Simulation summary

rev-vdW-DF2 predicts that lithium fluoride (I4/mmm, no. 139) has a density of 2.015 g/cm³, a mean distance to the nearest neighbour of 1.950 Å, a lattice constant a of 2.756 Å and a mean distance from the F site to its 5 nearest neighbours of 1.970 Å. Experiment gives LiF (cubic, Fm-3m) a density of 2.64 g/cm³ (298 K).

PBEsol gives NbVLi₂O₆ (R3, no. 146) a density of 4.247 g/cm³, a mean distance to the nearest neighbour of 1.842 Å, a lattice constant a of 5.039 Å, a lattice constant c of 13.53 Å and a mean distance from the V site to its 6 nearest neighbours of 1.905 Å.

PBE gives ZnCdMg₂O₄ (P3m1, no. 156) (P3m1 order with 10% unlike pairs) a density of 4.507 g/cm³, a mean distance to the nearest neighbour of 2.015 Å, a lattice constant a of 3.363 Å and a lattice constant c of 21.84 Å.

r2SCAN predicts that wurtzite Si₀.₅Ge₀.₅ (P6₃mc, no. 186) has a density of 3.929 g/cm³, a mean distance to the nearest neighbour of 2.396 Å, a lattice constant a of 3.903 Å, a lattice constant c of 6.453 Å and a mean distance from the Si site to its 4 nearest neighbours of 2.400 Å.

PBEsol predicts that ordered HfS₁.₅Se₀.₅ (Imm2, no. 44) has a density of 6.452 g/cm³, a mean distance to the nearest neighbour of 2.554 Å, a lattice constant a of 7.260 Å, a lattice constant b of 7.339 Å, a lattice constant c of 10.28 Å and a mean distance from the Hf site to its 6 nearest neighbours of 2.566 Å.

PBEsol predicts that GaB₃SbAs₃ (Ima2, no. 46) has a density of 5.489 g/cm³, a mean distance to the nearest neighbour of 2.163 Å, a lattice constant a of 7.221 Å, a lattice constant b of 7.267 Å and a lattice constant c of 10.35 Å.

PBE gives InGaAsSb (R3m) a density of 5.258 g/cm³, a mean distance to the nearest neighbour of 2.655 Å, a lattice constant a of 4.386 Å, a lattice constant c of 21.68 Å and a mean distance from the As site to its 4 nearest neighbours of 2.640 Å.

PBEsol predicts that BiCuS₂ (R3m, no. 160) has a density of 6.196 g/cm³, a mean distance to the nearest neighbour of 2.387 Å, a lattice constant a of 3.828 Å, a lattice constant c of 21.33 Å and a mean distance from the S site to its first shell of neighbours of 2.256 Å. Experimentally, BiCuS2 (emplectite, Pnma) has a density of 6.38 g/cm³ (298 K, specific gravity).

PBEsol predicts that Zn₃Ni (Pm3̄m, no. 221) has a density of 8.510 g/cm³, a mean distance to the nearest neighbour of 2.600 Å, a lattice constant a of 3.677 Å and a mean distance from the Zn site to its 12 nearest neighbours of 2.600 Å.

PBE predicts that Co2FeAl (Fm-3m) (+1.5% uniaxial strain along [001]) has a density of 7.129 g/cm³, a mean distance to the nearest neighbour of 2.476 Å, a shortest distance from Co to its first shell of neighbours of 2.476 Å, a longest distance from Co to its first shell of neighbours of 2.476 Å and a mean transverse strain of -0.542 %.

PBEsol gives Na₄H₃F (Pm3̄m, no. 221) (+0.5% uniaxial strain along [110]) a density of 1.766 g/cm³, a mean distance to the nearest neighbour of 2.370 Å, a shortest distance from H to its first shell of neighbours of 2.370 Å, a longest distance from H to its first shell of neighbours of 2.378 Å and a mean transverse strain of -0.096 %.

rVV10 predicts that VWS₂Te₂ (P3m1, no. 156) has a density of 6.889 g/cm³, a mean distance to the nearest neighbour of 2.530 Å, a lattice constant a of 3.414 Å, a lattice constant c of 13.23 Å and a mean distance from the V site to its 6 nearest neighbours of 2.558 Å.